crystal	symmetry	case	theory	remark	result
VZnGa₂	-	(100) slab, about 9 Å thick, with Ti for the outermost V	PBEsol	doubtful	max. atomic spin moment ms 0.552 Bohr magnetons
RhAg₃Zn₄(110)	#123	4.3 Å film	r2SCAN	doubtful	N(E) within ~0.2 eV of EF 0.313 states/eV per atom
Mn3GeC	R-3m	Pb substituting for Ge, 1 in 7	N12	doubtful: it includes the strain energy of another functional's geometry	substitution energy E_sub 1.0 eV
ScRuIn	P-62m	(10-10) surface, 10.9 Å film	r2SCAN	-	nearest-neighbor distance averaged over all atoms 2.715 Å; distance between the top and bottom atomic planes of the slab 9.687 Å; minimum atomic pair distance r_min 2.679 Å
Ti₂NbZn(100)	#139	7.9 Å film	r2SCAN	-	specific surface energy 2.0 J m⁻²
Ta3WMo2	Cmmm	(100) surface, 4.6 Å film	PBEsol	-	E_vac − EF 4.7 eV
Mg₂Sc₆CO	#225	Va(O)⁰ center, 40-atom cell, from the pure elements	PBEsol	-	defect formation enthalpy ΔHf 6.6 eV
BaTa2Se2S4	Cm	-	PET-MAD-S 1.6 (machine-learned potential)	-	bulk modulus K 39 GPa